DFT results

Compound; Space group; Functional; Calculated band gap [eV]
Nb3V2Ge; Cmmm, no. 65; r²SCAN; 0.00